* wurtzite-type Al₀.₆₇Sc₀.₃₃N(0001) capacitor with Ti-terminated TiN(111) electrodes at zero bias, 8 cation planes thick, ordered alloy with zigzag chains of the rarer cation, rock-salt TiN strained to fit the film, single domain, with 1/3 N added for each outermost cation at its top interface, polarized toward the top interface: PBEsol on r²SCAN+rVV10 geometries (remark: not checked against measurements; the electrode is strained by up to 5.6%; includes any change in the interface's reconstruction) energy change on adding nitrogen to the stoichiometric interface from N₂ at 0 K, no correction applied -2.08 eV per N added
* wurtzite-phase Al₀.₆₇Sc₀.₃₃N(0001) layer between two aluminum (111) contacts held at the same potential, 8 cation planes thick, ordered alloy with zigzag chains of the rarer cation, fcc Al strained to fit the film, abrupt single-domain model, with 2/3 N added for each outermost cation at its top interface, polarized away from the top interface: LDA on r²SCAN+rVV10 geometries (remark: not checked against measurements; an electrode reconstructed; an electrode reconstructed in the reference capacitor; includes any change in the interface's reconstruction) energy change on adding nitrogen to the stoichiometric interface from N₂ at 0 K, no correction applied -2.75 eV per N added
* a shorted capacitor of wurtzite Al0.67Sc0.33N (0001) between Pt(111) electrodes, 8 cation planes thick, ordered alloy with zigzag chains of the rarer cation, fcc Pt strained to fit the film, single domain, with 1 N added for each outermost cation at its top interface, polarized away from the top interface: spin-polarized r²SCAN+rVV10 on geometries relaxed without spin (remark: not checked against measurements; an interface reacted; includes any change in the interface's reconstruction) energy change on adding nitrogen to the stoichiometric interface from N₂ at 0 K, no correction applied 1.43 eV per N added